Within r2SCAN, TaAl3N4 (P3m1) is found to have an incompressibility of 235 GPa.
PbHfO3 (P21/c) was studied in r2SCAN, where its incompressibility equals 50 GPa. Experiment gives PbHfO3 (orthorhombic perovskite, Pbam) a bulk modulus of 142 GPa.
VNiCuO4 (Cmcm) was studied in r2SCAN+U, where its incompressibility equals 147 GPa.
Pd10Mn9Ge8 (Cm) was studied in r2SCAN, where its incompressibility equals 127 GPa.
GaAlTe2 (P-1) was studied in r2SCAN+rVV10, where its incompressibility equals 22 GPa.
Within r2SCAN+rVV10, AlLiC (R-3m) is found to have an incompressibility of 114 GPa.
Zn3CuB6O13 (Cm) was studied in r2SCAN+U, where its incompressibility equals 199 GPa.
Within r2SCAN+rVV10, Sc33As8S32 (C2/m) is found to have an incompressibility of 66 GPa.
Within r2SCAN, WGe (P213) is found to have an incompressibility of 224 GPa.
Ga3Ni2Li2 (R3m) was studied in r2SCAN, where its incompressibility equals 90 GPa.
Al18AuPtBa5 (Cm) was studied in r2SCAN, where its incompressibility equals 60 GPa.
Within r2SCAN, lanthanum oxyiodide (P4/nmm) is found to have an incompressibility of 23 GPa.